DFT results

- La3Pt7Si4 (space group C2/m): r2SCAN meta-GGA real part of the dielectric constant at a wavelength of 633 nm 7.5, imaginary relative permittivity (2nk) at 633 nm 17
- RbKCaCl4 (space group I4mm): r²SCAN+rVV10 mean Bader charge on rubidium atoms 0.88 e, mean Bader charge on potassium atoms 0.89 e, mean Bader charge on calcium atoms 1.57 e, mean Bader charge on chlorine atoms -0.84 e
- LiAlSbS4 (space group Imma): HSE06 hybrid DFT computed band gap including spin-orbit coupling 0.00 eV
- TlTaPS5 (space group C2/m): r²SCAN+rVV10 average Bader volume of Tl 31.2 Å3, average Bader volume of Ta 12.9 Å3, average Bader volume of P 9.8 Å3, average Bader volume of S 28.0 Å3
- beta-LiZnPO4·H2O: r2SCAN meta-GGA computed smallest direct band-gap energy Eg,dir 5.13 eV
- Ba6Te3SeS2 (space group C2/m): r²SCAN+rVV10 B/G 1.74, longitudinal elastic wave velocity (vl) 3.69 km s⁻¹, transverse acoustic velocity 2.10 km s⁻¹, mean sound velocity vm 2.33 km s⁻¹, Debye temperature θD 206 K, minimum phonon thermal conductivity 0.39 W/m·K
- ZrV4Mn5 (space group P4/mmm): r2SCAN meta-GGA cell volume per atom 14.5 A^3/atom
- MgPdPt4 (space group P2_1/m): r2SCAN meta-GGA orbital-resolved DOS at EF for Pd 4d (eV⁻¹ per Pd atom) 0.98, orbital-resolved DOS at EF for Pt 5d (eV⁻¹ per Pt atom) 1.16
- VCo2Ni8 (space group C2/m): r2SCAN meta-GGA elastic tensor component C44 159 GPa, elastic tensor component C55 77.2 GPa, elastic tensor component C66 151 GPa, elastic tensor component C15 -22.5 GPa, elastic tensor component C25 -13.8 GPa, elastic tensor component C35 26.5 GPa
- Ru2Sn3 (space group Pcca): r2SCAN meta-GGA ε2^inter(0.5 eV) 0.15, ε2^inter(0.75 eV) 0.48, ε2^inter(1 eV) 4.5, ε2^inter(1.25 eV) 24, ε2^inter(1.5 eV) 27, ε2^inter(2 eV) 21
- MgRh2As (space group P4/mmm): r2SCAN meta-GGA orbital-resolved DOS at EF for Rh 4d (eV⁻¹ per Rh atom) 0.37, orbital-resolved DOS at EF for As 4s (eV⁻¹ per As atom) 0.081, orbital-resolved DOS at EF for As 4p (eV⁻¹ per As atom) 0.27
- LaIr2Ga2 (space group I4/mmm): r2SCAN meta-GGA shear modulus of elasticity 60.4 GPa, Young modulus 157 GPa, Poisson ratio 0.30, crystallographic density Dx 11.7 g cm⁻³, incompressibility K 127 GPa, universal anisotropy index A^U 0.11
- LiTiCoSi (space group F-43m): HSE06 hybrid DFT computed smallest direct band-gap energy Eg,dir 2.42 eV, computed band gap including spin-orbit coupling 1.96 eV
- ZnPuF5 (space group C2/c): r²SCAN+U per-atom electron population of the occupied Zn(3d) states 10, DOS-weighted average of E − E_VBM over occupied Zn 3d states -5.58 eV, per-atom electron population of the occupied Pu(6d) states 0.9, DOS-weighted average of E − E_VBM over occupied Pu 6d states -5.83 eV, per-atom electron population of the occupied Pu(5f) states 5.2, DOS-weighted average of E − E_VBM over occupied Pu 5f states -0.39 eV
- Ba2IrPd3Sn4 (space group P-4m2): r2SCAN meta-GGA width of the hyperbolic region 0.00 eV, average interband dielectric loss factor ε″ over the 800–2500 nm band 36
- Li4RaB2N4 (space group C2/c): r2SCAN meta-GGA enthalpy of formation -1.02 eV/atom
- Hf4AlGeN2 (space group P-6m2): r2SCAN meta-GGA orbital-resolved DOS at EF for Hf 5d (eV⁻¹ per Hf atom) 0.50, orbital-resolved DOS at EF for Al 3p (eV⁻¹ per Al atom) 0.15, orbital-resolved DOS at EF for Ge 4s (eV⁻¹ per Ge atom) 0.012, orbital-resolved DOS at EF for Ge 4p (eV⁻¹ per Ge atom) 0.23, orbital-resolved DOS at EF for N 2p (eV⁻¹ per N atom) 0.061
- La2Sn3Bi3 (space group Pmmm): r²SCAN+rVV10 enthalpy of formation -0.60 eV/atom
- CsZnPO4 (space group Pna2_1): r2SCAN meta-GGA nearest-neighbour bond length d(P–O) 1.53 Å, nearest-neighbour bond length d(Zn–O) 1.93 Å, nearest-neighbour bond length d(Cs–O) 3.03 Å
- Pd4AlSn (space group Pnma): r2SCAN meta-GGA Fermi-level DOS including spin-orbit effects 0.33 per eV per atom
- NaNiCo2F8 (space group Cmmm): r²SCAN+U net magnetic moment μ 0.42 μB per atom
- Ca4Al6WO16 (space group I-43m): r2SCAN meta-GGA average Bader volume of Ca 13.9 Å3, average Bader volume of Al 3.5 Å3, average Bader volume of W 12.5 Å3, average Bader volume of O 20.0 Å3
- La2YRh4Sn3 (space group P-4m2): r2SCAN meta-GGA Vzz(La) 6.13 ×10²¹ V/m², La-site field-gradient asymmetry parameter 0.52, absolute value of eQV_zz/h at the lanthanum nucleus 30.5 MHz, highest nuclear quadrupole resonance frequency of lanthanum 6.36 MHz, Vzz(Y) 8.80 ×10²¹ V/m², Y-site field-gradient asymmetry parameter 0.00
- YGeSe (space group I4/mmm): r2SCAN meta-GGA ε2^inter(3 eV) 6.7, ε2^inter(5 eV) 8.8